First-principles data

The Mn-Cl complex formed by replacing two Cu atoms with one Mn and one Cl in Cu (Fm-3m) (108-site supercell) was studied in RPBE on rescaled r2SCAN geometries (remark: the same calculation in r2SCAN missed its lab check on indium's pairs in Cu and Ag), where its binding energy of the lowest-energy configuration found (positive = attractive) equals 0.069 eV.
The Mo-N pair (Mo on Ru's site and interstitial N) in Ru (P63/mmc) (96-site supercell, 4.28 Å apart, sharing 1 host neighbour, N beside 6 Ru) was studied in PBEsol on rescaled r2SCAN geometries (remark: not checked against measurements; may not be converged with the k-mesh), where its binding energy (positive for attraction) equals 0.005 eV.
Within RPBE on rescaled r2SCAN geometries, a pair of substitutional manganese (replacing cobalt) and interstitial hydrogen atoms in Co (Fm-3m) (108-site supercell, 3.05 Å apart, sharing 3 host neighbours, H beside 6 Co) (remark: not checked against measurements) is found to have a binding energy (positive for attraction) of 0.012 eV.
Within DFT-r2SCAN, the C-H interstitial pair in Mo (Im-3m) (108-site supercell, 2.05 Å apart, sharing 3 host neighbours, C beside 6 Mo, H beside 4 Mo) (remark: not checked against measurements; the interaction reaches far, so further shells and periodic images may matter) is found to have a binding energy (positive for attraction) of -0.329 eV.